* Sn2Ge5S7 in R-3m, #166: PET-OMAD-S (machine-learned potential) (remark: without LO-TO splitting) top optical phonon 243 cm⁻¹
* MgAl2GeN4 in I-42m, #121: SG4 (remark: without LO-TO splitting) top optical phonon 717 cm⁻¹
* Mg3Hg2Te5 in I-4m2, #119: DFT (PBEsol) (remark: without LO-TO splitting) top optical phonon 274 cm⁻¹
* K2O, two-dimensional crystal, on the lattice of Tl2O: CHGNet 0.3.0+D3(BJ) (machine-learned potential) (remark: without LO-TO splitting) top optical phonon 297 cm⁻¹
* Sc2MnTiO6 in R3: rigid-ion Morse (force field) (remark: without LO-TO splitting) top optical phonon 764 cm⁻¹
* ZnCl2, sheet: DFT (PBEsol) (remark: without LO-TO splitting) top optical phonon 280 cm⁻¹
* Fe3TlGe2 in P6/mmm, #191: PET-OMat-S (machine-learned potential) (remark: not the ground state; without LO-TO splitting) top optical phonon 286 cm⁻¹
* C6H6N2OS2 in P2_1, #4, at 0.5 GPa: r2SCAN+D3(BJ) (remark: without LO-TO splitting) top optical phonon 3538 cm⁻¹
* Ba2TaPt4Si3 in P-4m2: PET-OMat-S (machine-learned potential) (remark: without LO-TO splitting) top optical phonon 263 cm⁻¹
* Co2PtAl4 in Imm2, #44: SevenNet-l3i5 (machine-learned potential) (remark: without LO-TO splitting) top optical phonon 399 cm⁻¹
* Na2NiCl5 in I4mm: HISS (remark: doubtful: it relaxed to a cell whose proportions differ from the given one's by over 8%; without LO-TO splitting) top optical phonon 387 cm⁻¹
* C6H6Ga2F2O4 in P-1, #2: SevenNet-0+D3(BJ) (machine-learned potential) (remark: without LO-TO splitting) top optical phonon 3286 cm⁻¹
* WOs2Ga in P4/mmm, #123: MACE-MPA-0 (machine-learned potential) (remark: without LO-TO splitting) top optical phonon 198 cm⁻¹
* AuAg4 in I4/m, #87: DFT (PBEsol) (remark: without LO-TO splitting) top optical phonon 159 cm⁻¹
* C38H40Cl6N6O2S2 in P-1, at 2 GPa: HSE06+D3(BJ) (remark: doubtful: the cell isn't fully relaxed; without LO-TO splitting) top optical phonon 3227 cm⁻¹
* CuPdCo2O4 in P2/m, #10: SevenNet-l3i5 (machine-learned potential) (remark: without LO-TO splitting) top optical phonon 593 cm⁻¹
* NaLaHf2O6 in P4/mmm, #123: MACE-MPA-0 (machine-learned potential) (remark: without LO-TO splitting) top optical phonon 789 cm⁻¹
* gray As, -2.4% biaxial strain in the (0001) plane: DFT-LDA (remark: doubtful: it relaxed to a cell whose proportions differ from the given one's by over 8%; without LO-TO splitting) top optical phonon 239 cm⁻¹ [observed: unstrained As (A7, R-3m): highest zone-centre phonon = 257 cm⁻¹ (A1g mode, approximate, Raman spectroscopy)]
* SnGe2SiO8 in Cmmm, #65: MACE-MPA-0 (machine-learned potential) (remark: without LO-TO splitting) top optical phonon 817 cm⁻¹
* Sr2AuZn in P2_1/m, #11: PET-OMat-S (machine-learned potential) (remark: without LO-TO splitting) top optical phonon 125 cm⁻¹
* MgAuZn2Ge in I4mm: HSE06 hybrid DFT (remark: without LO-TO splitting) top optical phonon 233 cm⁻¹
* Pb2BO3Br in P321, #150: MACE-MPA-0 (machine-learned potential) (remark: without LO-TO splitting) top optical phonon 1142 cm⁻¹
* FePt5Zn4 in P4/mmm, #123: MACE-MPA-0 (machine-learned potential) (remark: without LO-TO splitting) top optical phonon 222 cm⁻¹
* C10H10Br4 in P21/c, at 4 GPa: MACE-MPA-0+D3(BJ) (machine-learned potential) (remark: without LO-TO splitting) top optical phonon 3187 cm⁻¹
* ZnIn2PbAs4 in I-42m, #121: SG4 (remark: without LO-TO splitting) top optical phonon 229 cm⁻¹
* CaPdPO6 in P312: DFT (PBEsol) (remark: without LO-TO splitting) top optical phonon 731 cm⁻¹
* Ag4Si3 in I4mm: MACE-MPA-0 (machine-learned potential) (remark: without LO-TO splitting) top optical phonon 197 cm⁻¹
* Nb3Co2NiSi3 in P3m1: MACE-MPA-0 (machine-learned potential) (remark: without LO-TO splitting) top optical phonon 285 cm⁻¹
* FeNbO3 in R-3c, #167: PET-OMat-S (machine-learned potential) (remark: without LO-TO splitting) top optical phonon 613 cm⁻¹
* MgTaRu2 in P4/mmm, #123: PBEsol+SOC (remark: without LO-TO splitting) top optical phonon 329 cm⁻¹
* Nb3Mn5Co3Ga in P3m1, #156: PET-OMat-S (machine-learned potential) (remark: without LO-TO splitting) top optical phonon 348 cm⁻¹
* C18H4F4N4Se4 in P-1: rVV10 (remark: without LO-TO splitting) top optical phonon 3136 cm⁻¹